DFT results

Crystal & Symmetry & System & Theory & Result \\
\hline
Hf₂AlC MAX phase & P6₃/mmc & - & r2SCAN meta-GGA & N(E) within ~0.2 eV of E_F 0.271 states/eV per atom \\
Ca₂HfZrSbP₃ & Pm & - & TASK & N(E) within ~0.2 eV of E_F 0.092 states/eV per atom \\
TaNb₃C₄ & Pm3̄m & - & WC & N(E) within ~0.2 eV of E_F 0.363 states/eV per atom \\
NbPd2Al & P4/mmm & at 2 GPa & r2SCAN meta-GGA & N(E) within ~0.2 eV of E_F 0.563 states/eV per atom; avg. Fermi velocity v_F 4.933 10⁵ m/s \\
C15 Laves phase TaV₂ & - & - & mBEEF & N(E) within ~0.2 eV of E_F 1.450 states/eV per atom \\
CaZnAl & P4/nmm & - & r2SCAN meta-GGA & N(E) within ~0.2 eV of E_F 0.463 states/eV per atom; orientation-averaged ρλ product 15.29 10⁻¹⁶ Ω m²; ρ_0λ within the basal plane 11.45 10⁻¹⁶ Ω m² \\
1T-TiS₂ & - & under +2.4% shear between [11̄00] and [112̄0] & rVV10 & N(E) within ~0.2 eV of E_F 0.150 states/eV per atom; avg. Fermi velocity v_F 2.473 10⁵ m/s; energy difference ΔE with respect to the unstrained lattice 1.844 meV/atom; shearing stress 1.273 GPa \\
ZrCuIn & P6₃mc & - & WC & N(E) within ~0.2 eV of E_F 0.307 states/eV per atom \\
MoCuNi₂ & I4̄m2 & - & r2SCAN+rVV10 & N(E) within ~0.2 eV of E_F 0.936 states/eV per atom; avg. Fermi velocity v_F 2.302 10⁵ m/s \\
PtCu2Sn2 & P-6m2 & - & MS2 & N(E) within ~0.2 eV of E_F 0.283 states/eV per atom \\
ScIr₃Al₂ & P4/mmm & - & DFT-LDA & N(E) within ~0.2 eV of E_F 0.248 states/eV per atom \\
YRhIn2 & Cmcm & -0.8% biaxial strain in the (100) plane & v2-sregTM & N(E) within ~0.2 eV of E_F 0.536 states/eV per atom \\